DFT results

## diamond cubic Si, Au(Si)-Hᵢ pair, charge +1, spin 1/2, about C1 symmetry, nucleus: Si with 3 Si at 2.33 to 2.36 Å and 1 Au at 2.49 Å, with the most spin
PBEsol on HSE06 geometries results
∫(ρ↑ − ρ↓) dV over the atom's Voronoi cell: 0.178 electrons

## α-quartz SiO₂ in P3₂21, No. 154, N(O)-Cuᵢ pair, charge +1, spin 1/2, about C1 symmetry, nucleus: O with 2 Si at 1.64 to 1.67 Å and 1 Cu at 2.20 Å, 2.2 Å from the atom with the most spin
r²SCAN on HSE06 geometries results
∫(ρ↑ − ρ↓) dV over the atom's Voronoi cell: 0.028 electrons

## monoclinic HfO₂, Hᵢ-Nᵢ pair, charge +1, spin 1/2, about C1 symmetry, nucleus: Hf with 7 O at 2.05 to 2.33 Å and 1 N at 2.18 Å, 2.18 Å from the atom with the most spin
DD-PBE0 on HSE06 geometries results
remark: this charge is never the stable one
∫(ρ↑ − ρ↓) dV over the atom's Voronoi cell: -0.006 electrons

## β-Si₃N₄ in P6₃/m, No. 176, P(Si)-Hᵢ pair, charge -1, spin 1/2, about C1 symmetry, nucleus: P with 2 N at 1.74 to 1.76 Å, part of the defect and with the most spin
PBEsol on HSE06 geometries results
remark: this charge is never the stable one
∫(ρ↑ − ρ↓) dV over the atom's Voronoi cell: 0.547 electrons

## ordered Hf₀.₅Zr₀.₅O₂ in Pc, No. 7, v(Zr), polar orthorhombic phase, Hf and Zr in alternate (001) planes, charge -1, spin 1/2, about C1 symmetry, nucleus: Hf with 7 O at 2.02 to 2.24 Å, 4.57 Å from the atom with the most spin
r²SCAN on HSE06 geometries results
remark: the state is in doubt
∫(ρ↑ − ρ↓) dV over the atom's Voronoi cell: 0.001 electrons

## 4H-SiC, Tiᵢ, 4H polytype, charge +3, spin 1/2, about Cs symmetry, nucleus: Si with 4 C at 1.84 to 1.97 Å and 1 Ti at 2.54 Å, 2.54 Å from the atom with the most spin
HSE06 hybrid DFT results
∫(ρ↑ − ρ↓) dV over the atom's Voronoi cell: 0.018 electrons
s-projected spin magnetization within the atom's PAW sphere: -0.001 electrons
p-orbital spin population in the atom's PAW sphere: -0.007 electrons
atomic d spin population ρd (PAW sphere): 0.013 electrons

## cubic InP in F4̄3m, No. 216, v(In)-v(P) pair, charge +1, spin 1/2, about Cs symmetry, nucleus: In with 4 P at 2.56 Å, 4.8 Å from the atom with the most spin
HSE06 hybrid DFT results
∫(ρ↑ − ρ↓) dV over the atom's Voronoi cell: -0.001 electrons
s-projected spin magnetization within the atom's PAW sphere: -0.001 electrons
p-orbital spin population in the atom's PAW sphere: -0.002 electrons
atomic d spin population ρd (PAW sphere): 0.001 electrons